Calculated properties

RbScSiO$_{4}$ [I$\bar{4}$] by evGW0 => calculated band gap 7.48 eV